DFT results

According to DFT (r2SCAN), SrAg3Au (Cmcm) has an imaginary part of the interband dielectric function at 0.5 eV of 81, an imaginary part of the interband dielectric function at 0.75 eV of 48, an imaginary part of the interband dielectric function at 1 eV of 23, an imaginary part of the interband dielectric function at 1.25 eV of 16, an imaginary part of the interband dielectric function at 1.5 eV of 12 and an imaginary part of the interband dielectric function at 2 eV of 12. According to DFT (r2SCAN), cubic Ir2NiTe4 (Fd-3m) has an imaginary part of the interband dielectric function at 3 eV of 14 and an imaginary part of the interband dielectric function at 5 eV of 9.5. At the DFT (r2SCAN) level, tetragonal ordered W0.5Mo0.5B (I-4m2) shows an imaginary part of the interband dielectric function at 3 eV of 14 and an imaginary part of the interband dielectric function at 5 eV of 14. At the DFT (r2SCAN) level, orthorhombic Pt2TaSc (Amm2) shows an imaginary part of the interband dielectric function at 3 eV of 13 and an imaginary part of the interband dielectric function at 5 eV of 13. At the DFT (r2SCAN) level, tetragonal AlZrSc2O (P4/mmm) shows an imaginary part of the interband dielectric function at 0.5 eV of 26, an imaginary part of the interband dielectric function at 0.75 eV of 22, an imaginary part of the interband dielectric function at 1 eV of 20, an imaginary part of the interband dielectric function at 1.25 eV of 18, an imaginary part of the interband dielectric function at 1.5 eV of 15 and an imaginary part of the interband dielectric function at 2 eV of 28. At the DFT (r2SCAN) level, tetragonal Pd4Rh2La2B (P4/mmm) shows an imaginary part of the interband dielectric function at 3 eV of 15 and an imaginary part of the interband dielectric function at 5 eV of 12. According to DFT (r2SCAN), cubic Fe3Cr (Pm-3n) has an imaginary part of the interband dielectric function at 3 eV of 21 and an imaginary part of the interband dielectric function at 5 eV of 7.8. According to DFT (r2SCAN), tetragonal Zn8AuPt3 (I4/mmm) has an imaginary part of the interband dielectric function at 0.5 eV of 26, an imaginary part of the interband dielectric function at 0.75 eV of 29, an imaginary part of the interband dielectric function at 1 eV of 35, an imaginary part of the interband dielectric function at 1.25 eV of 33, an imaginary part of the interband dielectric function at 1.5 eV of 34 and an imaginary part of the interband dielectric function at 2 eV of 12. According to DFT (r2SCAN), tetragonal Al2ZnTi3 (P4/mmm) has an imaginary part of the interband dielectric function at 3 eV of 13 and an imaginary part of the interband dielectric function at 5 eV of 8.4. At the DFT (r2SCAN) level, MgZn4Al (Immm) shows an imaginary part of the interband dielectric function at 3 eV of 7.3 and an imaginary part of the interband dielectric function at 5 eV of 1.6. According to DFT (r2SCAN), orthorhombic Sn2PtRh (Pmc2_1) has an imaginary part of the interband dielectric function at 3 eV of 14 and an imaginary part of the interband dielectric function at 5 eV of 9.9. According to DFT (r2SCAN), monoclinic In5La4Ge2 (P2/m) has an imaginary part of the interband dielectric function at 3 eV of 11 and an imaginary part of the interband dielectric function at 5 eV of 8.3. According to DFT (r2SCAN), orthorhombic Au8NiMg2 (Immm) has an imaginary part of the interband dielectric function at 0.5 eV of 106, an imaginary part of the interband dielectric function at 0.75 eV of 60, an imaginary part of the interband dielectric function at 1 eV of 46, an imaginary part of the interband dielectric function at 1.25 eV of 35, an imaginary part of the interband dielectric function at 1.5 eV of 30 and an imaginary part of the interband dielectric function at 2 eV of 18. At the DFT (r2SCAN) level, Ni4PdAlP (P4/mmm) shows an imaginary part of the interband dielectric function at 0.5 eV of 22, an imaginary part of the interband dielectric function at 0.75 eV of 39, an imaginary part of the interband dielectric function at 1 eV of 64, an imaginary part of the interband dielectric function at 1.25 eV of 44, an imaginary part of the interband dielectric function at 1.5 eV of 33 and an imaginary part of the interband dielectric function at 2 eV of 24. At the DFT (r2SCAN) level, tetragonal Al3CuLa (I4mm) shows an imaginary part of the interband dielectric function at 3 eV of 17 and an imaginary part of the interband dielectric function at 5 eV of 9.4. According to DFT (r2SCAN), tetragonal CoFeZrP2 (I-4m2) has an imaginary part of the interband dielectric function at 0.5 eV of 44, an imaginary part of the interband dielectric function at 0.75 eV of 51, an imaginary part of the interband dielectric function at 1 eV of 34, an imaginary part of the interband dielectric function at 1.25 eV of 32, an imaginary part of the interband dielectric function at 1.5 eV of 26 and an imaginary part of the interband dielectric function at 2 eV of 15. At the DFT (r2SCAN) level, monoclinic RuCoP4 (P2/m) shows an imaginary part of the interband dielectric function at 3 eV of 14 and an imaginary part of the interband dielectric function at 5 eV of 18. According to DFT (r2SCAN), tetragonal Sn2Ir2Ba (P4/nmm) has an imaginary part of the interband dielectric function at 0.5 eV of 62, an imaginary part of the interband dielectric function at 0.75 eV of 46, an imaginary part of the interband dielectric function at 1 eV of 45, an imaginary part of the interband dielectric function at 1.25 eV of 31, an imaginary part of the interband dielectric function at 1.5 eV of 20 and an imaginary part of the interband dielectric function at 2 eV of 15. According to DFT (r2SCAN), VMo6 (R-3m) has an imaginary part of the interband dielectric function at 3 eV of 24 and an imaginary part of the interband dielectric function at 5 eV of 17. At the DFT (r2SCAN) level, orthorhombic IrRhLa2Ge4 (Amm2) shows an imaginary part of the interband dielectric function at 3 eV of 9.8 and an imaginary part of the interband dielectric function at 5 eV of 9.3. At the DFT (r2SCAN) level, tetragonal Cu2MgLa2 (P4/mbm) shows an imaginary part of the interband dielectric function at 0.5 eV of 83, an imaginary part of the interband dielectric function at 0.75 eV of 55, an imaginary part of the interband dielectric function at 1 eV of 47, an imaginary part of the interband dielectric function at 1.25 eV of 28, an imaginary part of the interband dielectric function at 1.5 eV of 18 and an imaginary part of the interband dielectric function at 2 eV of 9.7. According to DFT (r2SCAN), tetragonal RhNi2Mn (I-4m2) has an imaginary part of the interband dielectric function at 3 eV of 17 and an imaginary part of the interband dielectric function at 5 eV of 5.8. According to DFT (r2SCAN), tetragonal In3CuSc4 (P4/mmm) has an imaginary part of the interband dielectric function at 0.5 eV of 45, an imaginary part of the interband dielectric function at 0.75 eV of 30, an imaginary part of the interband dielectric function at 1 eV of 22, an imaginary part of the interband dielectric function at 1.25 eV of 23, an imaginary part of the interband dielectric function at 1.5 eV of 19 and an imaginary part of the interband dielectric function at 2 eV of 16. According to r2SCAN+rVV10, monoclinic AgY4TeSe2 (P2/m) has an imaginary part of the interband dielectric function at 3 eV of 5.3 and an imaginary part of the interband dielectric function at 5 eV of 7.1.